Formula  Space group  Functional  Remark  Result
Bi3Ga2In4  P-1  r2SCAN+rVV10  metallic, and in good metals electrons carry most of the heat  Pugh's ductility index (B/G) 6.21; compressional wave velocity 2.30 km/s; transverse wave speed cT 0.84 km/s; average speed of sound 0.95 km/s; Debye temperature (ΘD) 94 K; κ_min 0.25 W/m-K
Ti6C5O  C2/m  r2SCAN meta-GGA  metallic, and in good metals electrons carry most of the heat  Pugh's ductility index (B/G) 1.30; compressional wave velocity 10.2 km/s; transverse wave speed cT 6.31 km/s; average speed of sound 6.96 km/s; Debye temperature (ΘD) 960 K; κ_min 2.7 W/m-K
Mg2CrO5B  Pbam  r2SCAN+U  -  DOS effective mass md* of the conduction band 5.1 m_0; effective conduction band density of states (300 K) 2.9e+20 per cm³; energy separation to the next conduction band of the same spin 0.00 eV; hole effective mass 5.3 m_0; hole DOS effective mass 15 m_0; VB effective density of states at 300 K 1.5e+21 per cm³
Sc4NaF12  I4/mmm  r2SCAN meta-GGA  -  volume per atom 15.0 Å^3/atom
Y3Mg3Ag2Au  P-62m  r2SCAN meta-GGA  -  total DOS at the Fermi energy calculated with SOC 0.82 per eV per atom
C19H15BINO2  P-1  r2SCAN+rVV10  -  minimum hydrogen–oxygen bond distance d_min 0.99 Å; minimum carbon–hydrogen bond distance d_min 1.08 Å; minimum carbon–nitrogen bond distance d_min 1.34 Å; minimum boron–oxygen bond distance d_min 1.36 Å; minimum C–C interatomic distance 1.37 Å; minimum carbon–iodine bond distance d_min 2.11 Å
FeCu6GeSe8  F-43m  r2SCAN meta-GGA  -  magnetization 0.084 T; spin polarisation at the Fermi level 7 %
Ti4CoN2  Cmcm  r2SCAN meta-GGA  -  volume per atom 11.7 Å^3/atom
Cr8GaZn3S16  R3m  r2SCAN meta-GGA  -  g(EF) 0.24 per eV per atom
Zn2Au2CuZr  P-3m1  r2SCAN meta-GGA  -  Zn 3d PDOS per atom integrated over occupied states 10; occupied Zn 3d band center relative to the Fermi level -7.57 eV
Al10Fe2Mg  Cmcm  r2SCAN meta-GGA  -  Fe 3d projected DOS at the Fermi level (states/eV per Fe atom) 0.60; Al 3p projected DOS at the Fermi level (states/eV per Al atom) 0.15
ZnCuFe  I4mm  r2SCAN meta-GGA  -  interband part of Im ε(ω) at a photon energy of 0.5 eV 67; interband part of Im ε(ω) at a photon energy of 0.75 eV 36; interband part of Im ε(ω) at a photon energy of 1 eV 22; interband part of Im ε(ω) at a photon energy of 1.25 eV 13; interband part of Im ε(ω) at a photon energy of 1.5 eV 12; interband part of Im ε(ω) at a photon energy of 2 eV 9.7
Y6PTe3Se2  C2/m  r2SCAN+rVV10  -  energy width ΔE of the hyperbolic window 0.35 eV; absorptive part ε2 of the interband dielectric function averaged from 800 to 2500 nm 17
Al4AuPt  P4/mmm  r2SCAN meta-GGA  -  ε1 at 633 nm -13; imaginary part of the dielectric function at 633 nm 3.3
Ni2Fe3NbP6O24  R3  r2SCAN+U  -  VB effective density of states at 300 K 2e+20 per cm³; energy separation to the next valence band of the same spin 0.01 eV; energy separation between the spin-up and spin-down valence-band maxima 0.01 eV
GaMoGe  P3_212  r2SCAN meta-GGA  -  Mo 4d PDOS per atom integrated over occupied states 5.5; occupied Mo 4d band center relative to the Fermi level -2.35 eV; Ga 4s PDOS per atom integrated over occupied states 1.0; occupied Ga 4s band center relative to the Fermi level -6.70 eV; Ga 4p PDOS per atom integrated over occupied states 2.1; occupied Ga 4p band center relative to the Fermi level -4.23 eV